6-cation-layer rutile (P42/mnm) GeO2(110) slab in vacuum, 2×1 surface cell, unpassivated surfaces, 2 La_Ge and 1 V_O per 36 Å² supercell, dopants in the first (outermost) cation layer | r2SCAN on r2SCAN+rVV10 geometries (remark: not checked against measurements) | solution energy (taking up hexagonal La2O3 and giving off rutile GeO2) -0.360 eV per La | change in the vacuum level difference across the slab relative to the undoped slab (surface closer to the dopants minus surface farther away) -3.56 eV
free-standing Hf0.5Zr0.5O2 slab (parent phase: tetragonal P42/nmc, orientation: (101), cation layers: 6), indexed on a 3.6 × 3.6 × 5.2 Å cell, Hf and Zr in alternate planes, with 2 H2O taken up on each face, doped with 2 La for Hf and 1 O vacancy per 45 Å² cell, dopants in the outermost cation layer at the face with the higher vacuum level before doping | PBEsol on r2SCAN+rVV10 geometries (remark: not checked against measurements; includes a lasting rearrangement of the host) | La dopant formation energy with hexagonal La2O3 as source and monoclinic HfO2 as sink -0.629 eV per La
free-standing (001) slab of monoclinic (P21/c) ZrO2 with 6 cation layers, 2×1 cell, bare, 2 La_Zr + 1 V_O per 54 Å² cell, dopants in the second cation layer | LDA on r2SCAN+rVV10 geometries (remark: not checked against measurements; includes a lasting rearrangement of the host) | La dopant formation energy with hexagonal La2O3 as source and monoclinic ZrO2 as sink -0.317 eV per La | change in the vacuum level difference across the slab relative to the undoped slab (surface closer to the dopants minus surface farther away) -0.46 eV
free-standing (-111) slab of monoclinic (P21/c) HfO2 with 6 cation layers, 2 H2O adsorbed per face, 2 La for Hf and 1 O vacancy per 44 Å² cell, dopants in the second cation layer | r2SCAN on r2SCAN+rVV10 geometries (remark: not checked against measurements) | La dopant formation energy with hexagonal La2O3 as source and monoclinic HfO2 as sink 0.923 eV per La